Simulation summary

Crystal & Case & Theory & Remark & Result \\
\hline
an isolated pair of neutral K and Nb atoms & lowest electronic state found, relative to the separate atoms & scalar-relativistic Hartree-Fock & not checked against measurements & pair potential V(r) at r = 0.6 Å 825.0 eV; pair potential V(r) at r = 0.7 Å 511.2 eV; pair potential V(r) at r = 0.8 Å 323.9 eV; pair potential V(r) at r = 0.9 Å 206.5 eV; pair potential V(r) at r = 1 Å 135.8 eV; pair potential V(r) at r = 1.1 Å 91.64 eV \\
W_2/α-Al₂O₃(0001) (fluorinated surface, 15.3 bridging F nm⁻²) & unreacted on the surface & rev-vdW-DF2 & the same calculation in r2SCAN+rVV10 missed its lab check; the flat form isn't level & energy of the heaped or upright form less the flat-lying form 0.01 eV \\
manganese–osmium neutral-atom pair in isolation & pair energy minus the sum of the isolated-atom energies, lowest state found & scalar-relativistic CCSD(T) & not checked against measurements & pair potential V(r) at r = 0.3 Å 10441.3 eV; pair potential V(r) at r = 0.35 Å 6932.9 eV \\
an isolated pair of neutral Ar and V atoms & lowest electronic state found, head-on collision, by centre-of-mass energy & scalar-relativistic Hartree-Fock & not checked against measurements & r_min at 1000 eV 0.4773 Å; r_min at 3000 eV 0.3143 Å \\